DFT results

With WC, we obtain for TlMgBi (P4/nmm, No. 129) (remark: doubtful: it includes the strain energy of another functional's geometry) an energy of formation of -0.2 eV/atom.
Calculations on Al3P2As (I-4m2, No. 119) with PBEsol yield an energy of formation of -0.5 eV/atom.
With PBEsol, we obtain for Zr4Al2CN (P-3m1, No. 164) an energy of formation of -1.0 eV/atom.
Calculations on Mg3ZnSe4 (P-43m) with PBEsol yield an energy of formation of -1.1 eV/atom.
With PET-MAD-S 1.6 (machine-learned potential), we obtain for WP (P63/mmc, No. 194) an energy of formation of -0.4 eV/atom.
With PBEsol, we obtain for Ba2PCl (R-3m, No. 166) an energy of formation of -1.7 eV/atom.
With LDA, we obtain for HfMoN (P3m1, No. 156) an energy of formation of -1.1 eV/atom.
Calculations on Ga3As2Sb (I-4m2, No. 119) with PBEsol yield an energy of formation of -0.2 eV/atom.
With PET-MAD-S 1.6 (machine-learned potential), we obtain for ZrNb2CN2 (I4/mmm, No. 139) an energy of formation of -1.2 eV/atom.
With optB88-vdW, we obtain for Sr3CaZn2N4 (Amm2, No. 38) (remark: doubtful: it includes the strain energy of another functional's geometry) an energy of formation of -0.8 eV/atom.
With LAK, we obtain for ordered Ga0.5Al0.5As (R-3m, No. 166) (remark: doubtful: it includes the strain energy of another functional's geometry) an energy of formation of 0.0 eV/atom.
With LDA, we obtain for ZrScNi4Si4 (Cmmm) an energy of formation of -0.9 eV/atom.